1. V_O defect in the interface region of a-Al2O3 on a-SiO2, 3-coordinated site (all Al) in amorphous Al2O3, 2.1 Å away from interface 2: HSE06 (remark: one site in one model; a metastable level; includes a wider rearrangement of the stack; this method missed its lab check; includes rebonding) vertical charge transition level above the VBM of amorphous Al2O3 (charge +1 → 0) 5.46 eV, E_rel (q: +1 → 0, after the vertical transition) 2.97 eV, vertical charge transition level above the VBM of amorphous Al2O3 (charge 0 → +1) -0.03 eV, E_rel (q: 0 → +1, after the vertical transition) 2.52 eV, ΔQ between the relaxed geometries of charge states +1 and 0 22.8 amu^½ Å